vacant O site near the interface of SiO<sub>2</sub> on the (001) surface of Si<sub>0.5</sub>Ge<sub>0.5</sub> strained to Si, 0.9 Å into the Si0.5Ge0.5 from interface 1, total charge 0, reaction: Si-Si + HF → Si-F + H-Si | r2SCAN+rVV10 (remark: one path at one site in one model; not checked against measurements) | E<sub>TS</sub> − E(site⁰) − E(HF, gas): 0.57 eV | energy of the final state with respect to the neutral site plus free HF: -1.83 eV